Computed values

Crystal  Symmetry  Case  Method  net magnetic moment μ [Bohr magnetons per atom]
MnCrCaP2  I-4m2  -3% isotropic strain within the (100) plane  PBEsol+SOC  0.59
MgPt2Ni  Cmmm  +6.75% shear strain between [010] and [100]  mBEEF  0.28